DFT results

[SCAN] tetragonal sodium gallate (space group I4̄2d, no. 122) (remark: doubtful: it includes the strain energy of another functional's geometry): formation energy = -2.1 eV per atom